Calculated properties

HSE06 ΔSCF on r2SCAN+rVV10 geometries gives an N atom (bonded to 2 C and Si, and to Zn of the surface) of intact adsorbed SiMe3(NMe2) on InGaZnO4 (amorphous, bare surface) (adsorption density 0.86 nm⁻²) (remark: its lab check passed, but had no case like this; one small patch, and a learned potential made the glass) a core-level N 1s binding energy (from the vacuum level of the adsorbate-free surface, calibrated to one measured line) of 405.44 eV.